## low-density amorphous InGaZnO<sub>4</sub> (5.53 g/cm³), In atom (neighbours O at 2.07, 2.09, 2.22, 2.32, 2.35 and 2.39 Å; nearest metal Ga at 2.91 Å; 3.73 Å from the defect) at interstitial H (charge 0; as H on metal; nearest metals Zn at 1.8 Å, Zn at 1.8 Å, Zn at 3.4 Å, Zn at 3.4 Å and Ga at 3.5 Å)
r²SCAN results
remark: a learned potential made the glass; this method's Ga and In couplings were 30 to 70% too small in two measured radicals; the isotropic part lacks core polarization; this form is never the stable one in HSE06
A<sub>iso</sub>(¹¹⁵In): -14.6 MHz
¹¹⁵In hyperfine interaction along the principal axis of weakest coupling: -14.3 MHz
principal ¹¹⁵In hyperfine coupling constant of intermediate magnitude: -14.6 MHz
principal value of A(¹¹⁵In) with the largest magnitude: -14.9 MHz

## gas-phase dissociation InH2(SMe)⁻ → InH(SMe)⁻ + H
ωB97M-V//ωB97X-D3(BJ) results
remark: not checked against measurements
fragmentation energy at 0 K: 1.81 eV

## As substituting for one Ru atom 2.3 Å beneath the stepped Ru(10-15) surface
rev-vdW-DF2 results
signed vertical distance of As above the clean slab's top atoms: -2.36 angstrom
shift of As from its lattice site: 0.07 angstrom
nearest-neighbor As–Ru distance: 2.52 angstrom
Bader charge on As: 0.08 e
maximum displacement of the host atoms: 0.12 angstrom

## second transition state in the aqueous cleavage of the Ge-N bond of Ge(OH)3-NHGe(OH)3 (a cluster model of the oxidised surface of a nitride of Ge) by HF with H3O⁺, 3 further explicit waters, etchant at 1 mol/L, its parts already together, associative path; at this point: Ge-N breaks
ωB97M-V/SMD//B3LYP-D4 results
Ge(central)–N(leaving) Wiberg index: 0.07
intrinsic atomic orbital (IAO) charge on the Ge center: 1.84 e
IAO partial charge of the leaving nitrogen atom: -0.96 e

## cubic Ta (tantalum metal) (space group Im-3m, no. 229), O bound to a monovacancy, O at a site neighboring 5 Ta
r²SCAN results
remark: not checked against measurements
ZPE-uncorrected E<sub>bind</sub>(O_i–vacancy) with attraction taken as positive: 0.88 eV
E<sub>bind</sub>(O_i–vacancy) incl. ZPE (attraction positive): 0.88 eV

## gaseous AsH2(NHMe), name: (methylamino)arsine
binary-encounter-Bethe (BEB) theory on Hartree-Fock orbitals with an ωB97M-V threshold results
remark: not checked against measurements
rate coefficient for ionization by electron impact (Maxwell–Boltzmann distribution, k_BT_e = 2 eV): 4e-16 m³/s
rate coefficient for ionization by electron impact (Maxwell–Boltzmann distribution, k_BT_e = 3 eV): 2.8e-15 m³/s
rate coefficient for ionization by electron impact (Maxwell–Boltzmann distribution, k_BT_e = 5 eV): 1.6e-14 m³/s
rate coefficient for ionization by electron impact (Maxwell–Boltzmann distribution, k_BT_e = 10 eV): 7.5e-14 m³/s

## F-covered α-cristobalite SiO<sub>2</sub>(101), 4.9 F per nm², ligand transfer F* + NbCl5 → Cl* + NbFCl4, which hands Cl to a top Si atom (originally bonded to 3 O and 1 F), 1.63 nm² supercell
r2SCAN+rVV10 results
Bader charge of the reacting Si atom at the transition state: 3.32 e
Bader charge of the reacting F atom at the transition state: -0.84 e
Bader charge of the reacting Nb atom at the transition state: 2.49 e
Bader charge of the reacting Cl atom at the transition state: -0.62 e

## a free-standing (010) film of 6 cation layers cut from polar orthorhombic (Pca21) Hf0.5Zr0.5O2, polar axis c, Hf and Zr in alternate planes, with 1 × (O replaced by 2 F) on each face per 27 Å² cell
r2SCAN+rVV10 results
remark: not checked against measurements
layer-averaged bond length for cation layer 1 (layer 1 outermost, both faces averaged): 2.082 angstrom
layer-averaged bond length for cation layer 2 (layer 1 outermost, both faces averaged): 2.138 angstrom
layer-averaged bond length for cation layer 3 (layer 1 outermost, both faces averaged): 2.143 angstrom